Crystal  Symmetry  Method  Energy of formation [eV/atom]  measured
dhcp FeH  P63/mmc  r²SCAN  0.07  -
ZrNi3B  Pm-3m  GGA-PBE  -0.34  -
orthorhombic Y$_5$Pt$_4$  Pnma  r²SCAN  -1.23  -
trigonal Pd$_2$InSe$_3$  P-3m1  r²SCAN+rVV10  -0.46  -
trigonal Ga$_6$S$_7$  P3m1  r²SCAN  -0.76  -
NaBO2  Pnma  r²SCAN  -2.39  NaBO2 (R-3c): formation enthalpy = -977 kJ/mol (298 K)
monoclinic SrPb$_4$Be$_{16}$Ti$_4$O$_{29}$  Cm  r²SCAN  -2.79  -
cubic Ca$_3$InH  Pm-3m  r²SCAN  -0.44  -
orthorhombic K$_6$Au$_3$S$_2$  Immm  r²SCAN  -0.81  -
tetragonal Ta$_4$MoTe$_2$  I4/mmm  r²SCAN+rVV10  -0.21  -
NbO2F  Cmmm  r²SCAN  -3.03  -
hexagonal Tc$_2$CH  P6$_3$/mmc  r²SCAN  -0.03  -